DFT results

CdCoOS, (100) film, about 11 Å thick (on the ordered crystal's own axes), with Ca for the outermost Cd by PBEsol+DMFT (remark: doubtful: the cells may differ in a second way, such as a distortion that only some of them made, so their differences needn't come from the stated change) => maximum long-time d-shell magnetic moment in the paramagnetic phase 2.525 μ_B, max. d-shell μ_inst 2.606 μ_B
F3PdTl (Pm-3m), neutral F self-interstitial, 40 atoms/cell by PBEsol+DMFT => maximum long-time d-shell magnetic moment in the paramagnetic phase 1.815 μ_B, max. d-shell μ_inst 1.862 μ_B